Calculated properties

We ran r²SCAN+rVV10 on tetragonal Ag-Au compound Ag3Au2 in #139 and found that its magnetic moment is 0.0 μB per atom. We ran r2SCAN meta-GGA on monoclinic yttrium gallium oxide Y6Ga2O in #14 and found that its magnetic moment is 0.4 μB per atom. When MgTe3 in P42/mmc is calculated with r2SCAN meta-GGA, the magnetic moment is 0.0 μB per atom. We ran DFT (PBEsol) on Mg4Pd5Sn4 in P-43m and found that its magnetic moment is 0.0 μB per atom. We ran r2SCAN meta-GGA on IrBe2 in I4/mmm and found that its magnetic moment is 0.0 μB per atom. When hexagonal erbium gallium oxide ErGaO3 in #185 is calculated with r2SCAN meta-GGA (remark: 4f moments left out), the magnetic moment is 0.0 μB per atom. When rhombohedral copper gold niobium selenide Cu3Au3Nb2Se8 in #160 is calculated with r²SCANh, the magnetic moment is 0.0 μB per atom. When tetragonal Hf-Ir-Be-Al compound Hf2Ir5Be2Al in #127 is calculated with r2SCAN meta-GGA, the magnetic moment is 0.0 μB per atom. We ran r²SCAN+rVV10 on monoclinic potassium copper indium selenide K4CuIn5Se10 in #9 and found that its magnetic moment is 0.0 μB per atom. We ran r²SCAN+rVV10 on Ni2GeTe3 in P21 and found that its magnetic moment is 0.0 μB per atom. We ran r2SCAN meta-GGA on monoclinic Hf-Ta-Mo-Os compound Hf4Ta3Mo4Os in #12 and found that its magnetic moment is 0.0 μB per atom. When monoclinic La-Rh-Pd-Sn compound LaRhPdSn2 in #11 is calculated with r2SCAN meta-GGA, the magnetic moment is 0.0 μB per atom. We ran r²SCAN+rVV10 on orthorhombic Tl2GeTe4 in #62 and found that its magnetic moment is 0.0 μB per atom. When orthorhombic Cu2ZnTi2Ta2O12 in #48 is calculated with r²SCAN+U, the magnetic moment is 0.0 μB per atom. We ran r2SCAN meta-GGA on Sr4RuO6 in R-3c and found that its magnetic moment is 0.0 μB per atom. We ran r²SCAN+rVV10 on rhombohedral magnesium tin telluride MgSn3Te4 in #160 and found that its magnetic moment is 0.0 μB per atom. When tetragonal Fe-Ir compound FeIr8 in #139 is calculated with r2SCAN meta-GGA, the magnetic moment is 0.2 μB per atom. We ran r²SCAN+U on rhombohedral Na3SrFe2(PO4)3 in #167 and found that its magnetic moment is 0.0 μB per atom. When TiIn3 in I4/mmm is calculated with r2SCAN meta-GGA, the magnetic moment is 0.0 μB per atom. We ran r²SCAN+rVV10 on PoTe in P2 and found that its magnetic moment is 0.0 μB per atom. We ran r²SCAN+rVV10 on cristobalite-like germanium diselenide in #122 and found that its magnetic moment is 0.0 μB per atom. We ran r2SCAN meta-GGA on orthorhombic bismuth nickel oxide Bi8Ni8O23 in #31 and found that its magnetic moment is 0.0 μB per atom. We ran r²SCAN+rVV10 on 2H-LiNbS2 in P63/mmc and found that its magnetic moment is 0.0 μB per atom. When tetragonal copper gallium tin telluride CuGaSnTe4 in #82 is calculated with HSE06 hybrid DFT, the magnetic moment is 0.0 μB per atom. When monoclinic Hg2Ge2AsP3 in #5 is calculated with r2SCAN meta-GGA, the magnetic moment is 0.0 μB per atom. We ran r2SCAN meta-GGA on zinc-blende InP in F-43m and found that its magnetic moment is 0.0 μB per atom. When LaAs3O6 in P4332 is calculated with HSE06 hybrid DFT, the magnetic moment is 0.0 μB per atom. We ran r2SCAN meta-GGA on rhombohedral yttrium bismuth sulfide YBi6S4 in #166 and found that its magnetic moment is 0.0 μB per atom. We ran r2SCAN meta-GGA on B2 ScCu in Pm-3m and found that its magnetic moment is 0.0 μB per atom. When monoclinic Ge3SiS8 in #5 is calculated with r²SCAN+rVV10, the magnetic moment is 0.0 μB per atom. We ran r²SCAN+rVV10 on hexagonal mercury tantalum sulfide HgTaS2 in #187 and found that its magnetic moment is 0.0 μB per atom. We ran r2SCAN meta-GGA on tetragonal BeGeTeO6 in #102 and found that its magnetic moment is 0.0 μB per atom.